Computed values

trigonal KPbAsF$_6$ (P3)
functional: r²SCAN+SOC
valence spin splitting: 0.00 meV
conduction spin splitting: 390 meV

orthorhombic ScZrCo$_{10}$ (Pmmm)
functional: DFT-r2SCAN
states at the Fermi level per eV per atom of its element (Sc 3d): 0.52
states at the Fermi level per eV per atom of its element (Zr 4d): 0.78
states at the Fermi level per eV per atom of its element (Co 3d): 0.76

LiCoGaF6 (P42nm, No. 102)
functional: r²SCAN+U shifted to the HSE06 gap
refractive index at 589 nm (across c): 1.48
refractive index at 589 nm (along c): 1.50

monoclinic RuAl$_4$ (Cm)
functional: DFT-r2SCAN
reflectance (450 nm): 51 %
reflectance (550 nm): 50 %
reflectance (633 nm): 48 %
reflectance (650 nm): 47 %

trigonal Sr$_3$Mn$_2$MoO$_9$ (P-3m1)
functional: r²SCAN+U
field gradient Vzz (Mn): -0.39 ×10²¹ V/m²
field gradient's asymmetry (Mn): 0.00
quadrupole coupling size (Mn): 3.07 MHz
highest NQR line (Mn): 0.922 MHz
field gradient Vzz (Mo): 0.12 ×10²¹ V/m²
field gradient's asymmetry (Mo): 0.00

orthorhombic Ba$_2$BeSb$_2$ (Ibam)
functional: r²SCAN+rVV10 shifted to the HSE06 gap
calculated onset above band gap: 0.17 eV
onset of direct absorption at 10 per μm: 1.83 eV
direct absorption at 589 nm: 17 per μm
efficiency of an ideal solar cell 0.5 μm thick by direct absorption: 24.8 %

orthorhombic ScCoSi$_3$ (Cmmm)
functional: DFT-r2SCAN
permittivity at 633 nm (ε1): 10
permittivity at 633 nm (ε2): 14

tetragonal Sc$_2$PdZn (P4/mmm)
functional: DFT-r2SCAN
mean Bader charge (Sc): 1.53 e
mean Bader charge (Pd): -1.83 e
mean Bader charge (Zn): -1.23 e

D022 CrNi$_3$
functional: DFT-r2SCAN
resistivity times mean free path along worst axis: 11.4 ×10⁻¹⁶ Ω m²
spin polarisation of current: -1 %

Tl2PbSn (P4mm)
functional: DFT-HSE06
calculated band gap: 0.00 eV

tetragonal IrZnSn (P4/nmm), Mössbauer hyperfine parameters of 193Ir
functional: DFT-r2SCAN
isomer shift against Ir metal (Ir): -0.94 mm/s

rhombohedral Sr$_6$Cr$_9$O$_2$S$_{22}$ (R-3)
functional: DFT-r2SCAN
states at the Fermi level: 0.54 per eV per atom

tetragonal Ca$_2$AuAl$_7$ (P-4m2)
functional: DFT-r2SCAN
states at Fermi level with spin-orbit coupling: 0.20 per eV per atom

KNaNbOF5 (Pna21)
functional: DFT-r2SCAN
field gradient Vzz (K): -1.50 ×10²¹ V/m²
field gradient's asymmetry (K): 0.75
quadrupole coupling size (K): 2.19 MHz
highest NQR line (K): 1.19 MHz
field gradient Vzz (Na): -0.60 ×10²¹ V/m²
field gradient's asymmetry (Na): 0.60

monoclinic C$_{14}$H$_{12}$Cl$_2$Te$_2$ (C2/c)
functional: r²SCAN+rVV10
mean electron mass: 3.00 electron masses

hexagonal Y$_3$RuIn$_3$Sn$_2$ (P-62m), Mössbauer hyperfine parameters of 119Sn
functional: DFT-r2SCAN
isomer shift against CaSnO3 or SnO2 (Sn): 1.79 mm/s
quadrupole splitting (Sn): 1.03 mm/s
field gradient Vzz (Sn): -12.4 ×10²¹ V/m²
field gradient's asymmetry (Sn): 0.00